Simulation summary

Ru on As's site in As2Se3 in C2/m (on the 4i site with 6 Se neighbours at a mean 2.68 Å) was studied in HSE06 (remark: this charge state isn't settled), where its distance between Ru and its nearest neighbor Se in the +2 charge state equals 2.40 Å, its magnitude of the Ru displacement from its lattice site for defect charge +2 equals 0.09 Å, its distance between Ru and its nearest neighbor Se in the +1 charge state equals 2.47 Å, its magnitude of the Ru displacement from its lattice site for defect charge +1 equals 0.16 Å, its distance between Ru and its nearest neighbor Se in the 0 charge state equals 2.49 Å and its magnitude of the Ru displacement from its lattice site for defect charge 0 equals 0.19 Å.